First-principles data

Crystal	Symmetry	Functional	Result
TlCdVF<sub>6</sub>	Imma, orthorhombic	r2SCAN+U	mean Tl Bader volume 30.6 Å3; mean Cd Bader volume 14.4 Å3; mean V Bader volume 7.8 Å3; mean F Bader volume 14.3 Å3
La<sub>8</sub>GeAs<sub>5</sub>	I-4, tetragonal	r2SCAN+rVV10	cell volume per atom 27.9 Å3/atom